DFT results

| crystal | space group | functional | result |
|---|---|---|---|
| MnOF | C2/m | r2SCAN+U | nearest-neighbour Mn–O distance 1.86 Å; nearest-neighbour Mn–F distance 1.94 Å |
| K3Nb3O6(BO3)2 | P31m, #157 | r2SCAN | nearest-neighbour B–O distance 1.37 Å; nearest-neighbour Nb–O distance 1.84 Å; nearest-neighbour K–O distance 2.76 Å |
| Ca5V3O12(O2) | P63/m | r2SCAN | d_NN(O–O) 1.31 Å; nearest-neighbour V–O distance 1.69 Å; nearest-neighbour Ca–O distance 2.34 Å |
| SrGaAs | Pnma, #62 | r2SCAN+rVV10 | nearest-neighbour Ga–As distance 2.55 Å; nearest-neighbour Sr–As distance 3.06 Å |
| TlAgI2 | I4/mcm | r2SCAN+rVV10 | nearest-neighbour Ag–I distance 2.87 Å; nearest-neighbour Tl–I distance 3.59 Å |
| CH4LiO3P | P2_1/c, #14 | r2SCAN+rVV10 | nearest-neighbour H–O distance 1.00 Å; nearest-neighbour H–C distance 1.09 Å; nearest-neighbour P–O distance 1.51 Å; nearest-neighbour Li–O distance 1.89 Å |
| orthorhombic lithium magnesium nitride | - | r2SCAN | nearest-neighbour Mg–N distance 2.09 Å; nearest-neighbour Li–N distance 2.12 Å |
| Ag2GeSe2S | Cmc21 | r2SCAN+rVV10 | nearest-neighbour Ge–S distance 2.29 Å; nearest-neighbour Ge–Se distance 2.31 Å; nearest-neighbour Ag–S distance 2.53 Å |
| BaSrTiS4 | P2_1/m, #11 | r2SCAN+rVV10 | nearest-neighbour Ti–S distance 2.23 Å; nearest-neighbour Sr–S distance 3.02 Å; nearest-neighbour Ba–S distance 3.15 Å |
| Sc4Se5S | C2/m, #12 | r2SCAN | nearest-neighbour Sc–Se distance 2.57 Å; nearest-neighbour Sc–S distance 2.74 Å |
| Sm3MnAlS7 | P6_3, #173 | r2SCAN | nearest-neighbour Al–S distance 2.23 Å; nearest-neighbour Mn–S distance 2.52 Å; nearest-neighbour Sm–S distance 2.80 Å |
| InNbF5 | Imma, #74 | r2SCAN+rVV10 | nearest-neighbour Nb–F distance 1.94 Å; nearest-neighbour In–F distance 2.49 Å |
| CaCu3Rh4O12 | Im-3, #204 | r2SCAN | nearest-neighbour Cu–O distance 1.87 Å; nearest-neighbour Rh–O distance 2.00 Å; nearest-neighbour Ca–O distance 2.61 Å |
| TlNdTe2 | R-3m | r2SCAN+rVV10 | nearest-neighbour Nd–Te distance 3.18 Å; nearest-neighbour Tl–Te distance 3.44 Å |
| TeO2 (tellurium dioxide) | Fdd2, #43 | r2SCAN | nearest-neighbour Te–O distance 1.89 Å |
| Ba2SnF8 | C2/m, #12 | r2SCAN | nearest-neighbour Sn–F distance 1.94 Å; nearest-neighbour Ba–F distance 2.56 Å |
| Ag3CrF6 | R-3c | r2SCAN+U | nearest-neighbour Cr–F distance 1.92 Å; nearest-neighbour Ag–F distance 2.44 Å |
| Ba2LaInS5 | Cmc21 | r2SCAN+rVV10 | nearest-neighbour In–S distance 2.41 Å; nearest-neighbour La–S distance 2.78 Å; nearest-neighbour Ba–S distance 3.15 Å |
| Ca3BiAs | Pmmn, #59 | r2SCAN+rVV10 | nearest-neighbour Ca–As distance 2.95 Å; nearest-neighbour Ca–Bi distance 3.07 Å |
| Ba2Mg2CuP3 | P6_3/mmc, #194 | r2SCAN | nearest-neighbour Cu–P distance 2.49 Å; nearest-neighbour Mg–P distance 2.60 Å; nearest-neighbour Ba–P distance 3.27 Å |
| LaMoN3 | R3c | r2SCAN | nearest-neighbour Mo–N distance 1.85 Å; nearest-neighbour La–N distance 2.57 Å |
| Ca3CoScO6 | R-3c | r2SCAN+U | nearest-neighbour Co–O distance 1.93 Å; nearest-neighbour Sc–O distance 2.11 Å; nearest-neighbour Ca–O distance 2.36 Å |
| SrSeO4 | P21/c | r2SCAN | nearest-neighbour Se–O distance 1.64 Å; nearest-neighbour Sr–O distance 2.57 Å |
| RbCd13 | Fm-3c, #226 | r2SCAN | d_NN(Cd–Cd) 2.88 Å; nearest-neighbour Rb–Cd distance 4.02 Å |